At the EAM (force field) level, rhombohedral Ni₂PdCo₂ [R-3m] shows a lowest optical-branch frequency at the BZ center (negative for an imaginary mode) of 62.53 cm⁻¹.
According to HSE06, a neutral Se vacancy in Hg3ZnS2Se2 [Pmm2] (32-atom cell) has a computed width of the largest electronic gap close to EF of 1.401 eV and a computed HOMO-LUMO gap of 1.401 eV.
At the PET-OMAD-S (machine-learned potential) level, the (10-10) surface plane of trigonal Sn₃Pb₃S₂Se₄ [P-3m1] (10.9 Å thick) shows a surface energy γ of 0.4 J/m².
According to r²SCAN+rVV10, the (100) surface of Cs2CuAuBr6 [I4/mmm] (15.1 Å film) (remark: doubtful: it includes the strain energy of another functional's geometry) has a surface energy γ of 0.2 J/m².
At the PBEsol level, orthorhombic RuSc₇N₈ [Fmmm] (dopants close together) shows an average DOS within approximately ±0.4 eV of the Fermi level of 0.299 states/eV per atom, a spin polarisation of the electronic states near the Fermi level of -8.89 %, a total magnetic moment per cell of 0.755 μ_B, a max. atomic spin moment ms of 0.223 μ_B and a pair interaction energy (negative = attractive) of 0.013 eV.
According to r2SCAN, the Ge_As defect (next to 1 Al and 3 Ga) in triclinic Al₂Ga₂N₃As [P1] (1 of 4 replaced) has an average DOS within approximately ±0.4 eV of the Fermi level of 0.043 states/eV per atom.
According to HSE06, a (001) film of Au3Cu2 (about 13 Å thick ({111} on the underlying tetragonal axes), with Pd for the outermost Au) has a work function of 4.6 eV.
At the r²SCAN+rVV10 level, monoclinic Sn₂CdPbS₄ [Pm] (remark: doubtful: the gap is so narrow that the bands may be inverted) shows a hole effective mass (harmonic mean over directions) of 0.205 m₀.
At the vdW-DF-cx level, Mg14SiSb [P-6m2] shows an average DOS within approximately ±0.4 eV of the Fermi level of 0.358 states/eV per atom.
At the WC level, hexagonal Ru₅Mo₃ [P-6m2] shows an average DOS within approximately ±0.4 eV of the Fermi level of 0.961 states/eV per atom.
At the TM level, L10 FeNi shows an average DOS within approximately ±0.4 eV of the Fermi level of 0.693 states/eV per atom, a spin polarisation of the electronic states near the Fermi level of -45.84 % and a max. atomic spin moment ms of 2.684 μ_B. When Fe0.5Ni0.5 (alloy, Fm-3m) is measured, the ordered moment is 2.6 μB (for Fe, neutron diffraction and magnetometry).
According to vdW-DF3-opt1, a sheet of Ni5AlSe2 [I4/mmm] (2 layers) has an average DOS within approximately ±0.2 eV of the Fermi level of 0.473 states/eV per atom.
At the HSE06 level, a thin film exposing the (110) face of Au₂La (~8 Å thick, outermost Au replaced by Cu) shows a work function of 3.2 eV.
According to HISS, the (11-20) surface plane of rhombohedral Al₃Ag₅ [R3m] (4.4 Å thick) (remark: doubtful: it includes the strain energy of another functional's geometry) has a surface energy γ of 1.0 J/m².
According to PBEsol, the neutral V_Se defect (site 2 of 2) in rhombohedral NiCo₂FeSe₆ [R3] (calculated in a cell of 30 atoms) has an average DOS within approximately ±0.4 eV of the Fermi level of 0.763 states/eV per atom, a spin polarisation of the electronic states near the Fermi level of -5.28 %, a total magnetic moment per cell of 2.226 μ_B and a max. atomic spin moment ms of 1.315 μ_B.
According to r²SCAN+rVV10, the Hf_Y defect in yttrium aluminum garnet (YAG) (1 of 12 replaced) has a ΔE_sub of 2.7 eV.